Calculations on a (111) film of Tl₃Yb (about 8 Å thick, with In for the outermost Tl) with MVS yield a work function of 3.69 eV.
With HISS, we obtain for a (110) film of Al₂Ru₃W (about 8 Å thick ({110} on the underlying cubic axes), with Ga for the outermost Al) a work function of 4.97 eV.
Calculations on the (100) surface of GaScY [P4/nmm] (6.4 Å film) with PBEsol yield a work function of 3.26 eV.
Calculations on a (100) film of TaHf₂Si₂ (about 14 Å thick (on the ordered crystal's own axes), with Zr for the outermost Hf) with PBEsol yield a work function of 3.80 eV.
Calculations on the (110) surface of CrMo₄Ta₃ [P4/mmm] (6.7 Å film) with r2SCAN yield a work function of 4.70 eV.
With PBEsol, we obtain for the (100) surface of NbMnO₄ [I4̄m2] (7.8 Å film) a work function of 5.41 eV.
With HSE06, we obtain for the (11-20) surface of Sc2SbSe [P-6m2] (3.9 Å film) a work function of 4.17 eV.
Calculations on the (101) surface of BaCaGa [P4/nmm] (17.2 Å film) with vdW-DF3-opt2 yield a work function of 2.63 eV.
Calculations on the (110) surface of WSb₂S [C2/m] (15.6 Å film) with r2SCAN yield a work function of 4.51 eV.
With vdW-DF2, we obtain for the (101̄0) surface of Zr₆SiSb₂ [P6̄2m] (6.5 Å film) a work function of 3.37 eV.
With r2SCAN+D3(BJ), we obtain for the (101̄0) surface of In₂Sc₃Mg [P3̄m1] (12.9 Å film) a work function of 3.59 eV.
Calculations on the (110) surface of CuZr₄Mg [P4/mmm] (8.8 Å film) with r2SCAN+D3(BJ)+SOC yield a work function of 3.56 eV.
Calculations on the (111) surface of Cu3Au-type Pt₃Mg (4.5 Å film) with SCAN+rVV10 yield a work function of 4.98 eV.
Calculations on the (110) surface of Cu₂Ti₃ [I4/mmm] (6.5 Å film) with HSE06 yield a work function of 4.40 eV.
Calculations on the (001) surface of In₂Sc₄O [I4/mmm] (7.5 Å film) with r2SCAN yield a work function of 3.67 eV.
Calculations on the (100) surface of NiRhCaSi₂ [I4̄m2] (5.9 Å film) with LDA yield a work function of 4.26 eV.